First-principles data

Compound & Symmetry & Case & Method & Remark & Result \\
\hline
trigonal Cu2Al3 & P-3m1 & pair made of a N interstitial and an Al vacancy, vacancy on the 2d Al site, in a hole beside the vacant site & LAK + defect scattering theory & not checked against measurements; only metastable, as the same atoms are lower as a pair & residual resistivity in the dilute limit (averaged over directions) 37.9 μΩ cm per at.% \\
cubic triniobium aluminide & Pm-3n & C_Al-derived rearranged defect & LAK + defect scattering theory & not checked against measurements; the lattice has imaginary phonons in one or more functionals; may not be converged with the cell's size; a host atom left its site as it relaxed; probably only metastable against splitting into two defects & residual resistivity in the dilute limit 54.6 μΩ cm per at.% \\